First-principles data

the gas-phase dissociative ionization e⁻ + GaCl2(OH2) → GaCl2 + H2O⁺ + 2 e⁻
functional: PBE0-D3(BJ)//ωB97X-D3(BJ)
remark: not checked against measurements
thermochemical threshold energy at 0 K: 12.98 eV

gas-phase dissociative ionization e⁻ + CoCp(PH3) → Co(PH3)⁺ + Cp + 2 e⁻
functional: B2GP-PLYP-D3(BJ)//ωB97X-D3(BJ)
remark: not checked against measurements
thermochemical threshold energy at 0 K: 9.83 eV

gas-phase dissociative electron attachment e⁻ + Hdmamp → CH3C(CH2)(CH3)OH⁻ + NMe2, parent molecule: 1-dimethylamino-2-methyl-2-propanol
functional: B2GP-PLYP-D3(BJ)//ωB97X-D3(BJ)
remark: not checked against measurements
thermochemical threshold energy at 0 K: 2.73 eV

gas-phase ion-pair formation e⁻ + ZrF3(NMe2) → ZrF2(NMe2)⁺ + F⁻ + e⁻
functional: r2SCAN-D4//ωB97X-D3(BJ)
remark: not checked against measurements
thermochemical threshold energy at 0 K: 9.99 eV

gas-phase dissociative ionization e⁻ + NiCpF → NiF + Cp⁺ + 2 e⁻
functional: PBE0-D3(BJ)//ωB97X-D3(BJ)
remark: not checked against measurements
thermochemical threshold energy at 0 K: 11.95 eV

gas-phase dissociative electron attachment e⁻ + InMe3(SMe2) → InMe2(SMe2) + CH3⁻
functional: ωB97M-V//ωB97X-D3(BJ)
remark: not checked against measurements
thermochemical threshold energy at 0 K: 2.79 eV

gas-phase dissociative ionization e⁻ + TeMe(NHMe) → Te(NHMe) + CH3⁺ + 2 e⁻
functional: ωB97M-V//ωB97X-D3(BJ)
remark: not checked against measurements
thermochemical threshold energy at 0 K: 11.86 eV

dissociative electron ionisation of isolated SnCl₄(PH₃) (products: SnCl₄, PH₃⁺, 2 e⁻)
functional: B2GP-PLYP-D3(BJ)//ωB97X-D3(BJ)
remark: not checked against measurements
thermochemical threshold energy at 0 K: 9.84 eV

the gas-phase dissociative ionization e⁻ + ZnCl(OMe) → ZnCl⁺ + OCH3 + 2 e⁻
functional: PBE0-D3(BJ)//ωB97X-D3(BJ)
remark: not checked against measurements
thermochemical threshold energy at 0 K: 12.22 eV

gas-phase dissociative electron attachment e⁻ + Ru(C4H6)(CO) → Ru(CO)⁻ + 1,3-C4H6, ligand: butadiene
functional: r2SCAN-D4//ωB97X-D3(BJ)
remark: not checked against measurements
thermochemical threshold energy at 0 K: 1.48 eV

gas-phase electron-impact dissociative ionization HNC + e⁻ → C⁺ + NH + 2e⁻, parent molecule: hydrogen isocyanide
functional: PBE0-D3(BJ)//ωB97X-D3(BJ)
thermochemical threshold energy at 0 K: 20.48 eV

the gas-phase dissociative electron attachment e⁻ + SnH2Cl → SnH2 + Cl⁻
functional: B2GP-PLYP-D3(BJ)//ωB97X-D3(BJ)
remark: not checked against measurements
thermochemical threshold energy at 0 K: -0.71 eV